Computed values

bixbyite In2O3 (Ia-3), Sn on In's site next to Zn on In's site, charge +1, spin 1/2, on the In site with 6 O at a mean 2.19 Å and the In site with 6 O at a mean 2.19 Å, about C1 symmetry, nucleus: Zn with 4 O at 2.01 to 2.15 Å, part of the defect, 2.63 Å from the atom with the most spin by PBEsol on HSE06 geometries (remark: a lower, rearranged state exists; the isotropic part lacks core polarization) → a_iso(⁶⁷Zn) -12.5 MHz, axial hyperfine parameter b(⁶⁷Zn) (where A∥ = a + 2b) 2.78 MHz
beta-Ga2O3 (No. 12), Zn atom occupying a Ga lattice site next to a C atom occupying an O lattice site, charge 0, spin 1/2, on the Ga site with 4 O at a mean 1.84 Å and the O site with 3 Ga at a mean 1.87 Å, about C1 symmetry, nucleus: Zn with 3 O at 1.88 to 1.95 Å and 1 C at 2.15 Å, part of the defect, 2.15 Å from the atom with the most spin by HSE06 (remark: the isotropic part lacks core polarization) → a_iso(⁶⁷Zn) 73.2 MHz, axial hyperfine parameter b(⁶⁷Zn) (where A∥ = a + 2b) 11.5 MHz
ZnO, Ir atom occupying a Zn lattice site, charge 0, spin 3/2, about C3v symmetry, nucleus: Zn with 4 O at 1.97 Å, 3.31 Å from the atom with the most spin, mean of 3 alike by HSE06 (remark: the isotropic part lacks core polarization) → a_iso(⁶⁷Zn) -0.55 MHz, axial hyperfine parameter b(⁶⁷Zn) (where A∥ = a + 2b) -0.14 MHz
GaN, F interstitial next to a Zn atom occupying a Ga lattice site, charge -1, spin 1/2, about Cs symmetry, nucleus: Zn with 3 N at 1.95 to 2.02 Å and 1 F at 1.96 Å, part of the defect, 2.91 Å from the atom with the most spin by DD-PBE0 on HSE06 geometries (remark: the isotropic part lacks core polarization) → a_iso(⁶⁷Zn) -2.70 MHz, axial hyperfine parameter b(⁶⁷Zn) (where A∥ = a + 2b) 0.31 MHz
zinc-blende SiGe, Zn atom occupying a Si lattice site, an ordered alloy, charge 0, spin 1, about C3v symmetry, nucleus: Zn with 4 Ge at 2.37 to 2.46 Å, part of the defect, 2.46 Å from the atom with the most spin by PBEsol on HSE06 geometries (remark: probably depends on the cell's size; rough, as it's sensitive to the k-mesh; the isotropic part lacks core polarization) → a_iso(⁶⁷Zn) -1.92 MHz, axial hyperfine parameter b(⁶⁷Zn) (where A∥ = a + 2b) -2.25 MHz
α-Al2O3 (No. 167), Zn atom occupying an Al lattice site next to a Ga atom occupying an Al lattice site, charge 0, spin 1/2, about C1 symmetry, nucleus: Zn with 5 O at 1.91 to 2.16 Å, part of the defect, 2.26 Å from the atom with the most spin by PBEsol on HSE06 geometries (remark: HSE06, which gave the structure, may spread the hole too far; the isotropic part lacks core polarization) → a_iso(⁶⁷Zn) -20.4 MHz, axial hyperfine parameter b(⁶⁷Zn) (where A∥ = a + 2b) 10.9 MHz
zinc-blende GaP (F-43m), Mg on Ga's site next to Zn on Ga's site, charge -1, spin 1/2, about Cs symmetry, nucleus: Zn with 4 P at 2.34 to 2.40 Å, part of the defect, 2.36 Å from the atom with the most spin by DD-PBE0 on HSE06 geometries (remark: probably depends on the cell's size; the isotropic part lacks core polarization) → a_iso(⁶⁷Zn) -12.7 MHz, axial hyperfine parameter b(⁶⁷Zn) (where A∥ = a + 2b) 3.02 MHz
ZnGaInO4 (No. 10), N interstitial, Ga and Zn ordered in rows, charge 0, spin 1/2, about Cs symmetry, nucleus: Zn with 4 O at 1.96 to 1.99 Å, 3.22 Å from the atom with the most spin, mean of 2 alike by PBEsol on HSE06 geometries (remark: the isotropic part lacks core polarization) → a_iso(⁶⁷Zn) -0.11 MHz, axial hyperfine parameter b(⁶⁷Zn) (where A∥ = a + 2b) 0.17 MHz